Calculated properties

## cubic BiSr<sub>4</sub>Te<sub>3</sub> (Pm-3m), neutral Bi on the Sr site (next to 6 Te), relative to the pure elements, supercell of 32 atoms
r2SCAN+SOC results
formation enthalpy: 4.1 eV

## BaZn2GaP (I4mm), neutral Ga-on-Zn antisite, 25-atom cell, from the pure elements
GGA-PBEsol results
formation enthalpy: 0.1 eV

## tetragonal Al<sub>5</sub>NiCo<sub>4</sub> (P4/mmm), (110)-oriented surface, 4.0-Å-thick slab
HSE results
WF: 4.7 eV

## monoclinic LaCO (C2/m), (010)-oriented surface, 7.9-Å-thick slab
HSE06@PBE results
computed minimum direct energy gap: 4.639 eV

## FeIr2Ni8 (C2/m)
HSE results
magnetic moment: 1.0 μB per atom

## tetragonal GaAuCa<sub>2</sub> (P4/mmm)
HSE results
D(E) averaged from about 0.4 eV below to about 0.4 eV above E<sub>F</sub>: 0.472 states/eV per atom

## GdYCuO4 (Cmcm)
MACE-MPA-0 (machine-learned potential) results
remark: doubtful: the cell and its end members may not have kept one structure
Gd<sub>2</sub>CuO<sub>4</sub>–Y<sub>2</sub>CuO<sub>4</sub> mixing energy (I4/mmm endmembers as reference): -1.029 meV atom⁻¹

## monoclinic Al<sub>4</sub>GaInSb<sub>6</sub> (Cm)
HSE results
computed energy gap: 1.2 eV